Calculated properties

Mg3Ta2TiOs6 (Cmmm); hybrid DFT (HSE06); transverse speed of sound in a polycrystal: 2.672 km/s; elastic Debye temperature: 358.6 K
Pb8SeSTe6 (P-1); DFT (LDA); transverse speed of sound in a polycrystal: 1.897 km/s; elastic Debye temperature: 200.9 K
SnPbGe4Si10 (Amm2); SevenNet-0 (machine-learned potential); transverse speed of sound in a polycrystal: 2.612 km/s; elastic Debye temperature: 306.5 K
Pt2CoPdNi4Si4 (I4mm); DFT (r2SCAN); transverse speed of sound in a polycrystal: 2.719 km/s; elastic Debye temperature: 394.9 K
Al4PAsSb2 (Amm2); DFT (PBEsol); transverse speed of sound in a polycrystal: 3.023 km/s; elastic Debye temperature: 341.5 K
Ti3VZnAlC2 (Cm); MACE-MPA-0 (machine-learned potential); transverse speed of sound in a polycrystal: 4.072 km/s; elastic Debye temperature: 567.2 K
ZrTaW4 (P63mc); hybrid DFT (HSE06); transverse speed of sound in a polycrystal: 2.571 km/s; elastic Debye temperature: 328.0 K
TaV8Mo (C2/m); MACE-MPA-0 (machine-learned potential); transverse speed of sound in a polycrystal: 2.200 km/s; elastic Debye temperature: 306.6 K
CdHg2Te3 (Cmc21); Stillinger-Weber (force field); transverse speed of sound in a polycrystal: 1.482 km/s; elastic Debye temperature: 153.1 K
La4SnPbO10 (P2/m); MACE-MPA-0 (machine-learned potential); transverse speed of sound in a polycrystal: 2.673 km/s; elastic Debye temperature: 368.5 K
Sr2ZnSbP (Ima2); MACE-MPA-0 (machine-learned potential); transverse speed of sound in a polycrystal: 2.055 km/s; elastic Debye temperature: 222.2 K
Cr5Ir (P4/mmm); DFT (PBEsol); transverse speed of sound in a polycrystal: 3.491 km/s; elastic Debye temperature: 511.4 K
PtAuAg2 (C2/m); DFT (PBEsol); transverse speed of sound in a polycrystal: 1.692 km/s; elastic Debye temperature: 224.8 K
Eu2Cu3AuGe4 (C222); SevenNet-l3i5 (machine-learned potential); transverse speed of sound in a polycrystal: 1.773 km/s; elastic Debye temperature: 222.6 K
CdZn2HgSe4 (I-4); PET-OMat-S (machine-learned potential); transverse speed of sound in a polycrystal: 1.855 km/s; elastic Debye temperature: 206.8 K
Mn3Fe9Co2Ni (Cm); MEAM (force field); transverse speed of sound in a polycrystal: 2.482 km/s; elastic Debye temperature: 366.6 K
Co5Pd3 (Amm2); MEAM (force field); transverse speed of sound in a polycrystal: 3.617 km/s; elastic Debye temperature: 516.8 K
Ag2Cd2Ga2TeSe5 (P1); PET-OMat-S (machine-learned potential); transverse speed of sound in a polycrystal: 1.703 km/s; elastic Debye temperature: 187.0 K
BaSr5N3H3 (P31m); DFT (PBEsol); transverse speed of sound in a polycrystal: 2.350 km/s; elastic Debye temperature: 288.7 K
Mg3Zn3S5Se (P1); MACE-MPA-0 (machine-learned potential); transverse speed of sound in a polycrystal: 2.759 km/s; elastic Debye temperature: 327.2 K
Hf4Pt2NiPdGe4 (Cm); PET-OMat-S (machine-learned potential); transverse speed of sound in a polycrystal: 2.296 km/s; elastic Debye temperature: 287.4 K
Zn4Cd6SeSTe8 (P1); PET-MAD-S 1.6 (machine-learned potential); transverse speed of sound in a polycrystal: 1.763 km/s; elastic Debye temperature: 187.9 K
Rb3K3Cd6AsP5 (P31m); PET-OMat-S (machine-learned potential); transverse speed of sound in a polycrystal: 2.156 km/s; elastic Debye temperature: 227.5 K
Zn3CdSSe2Te (Pm); PET-OMAD-S (machine-learned potential); transverse speed of sound in a polycrystal: 2.057 km/s; elastic Debye temperature: 236.8 K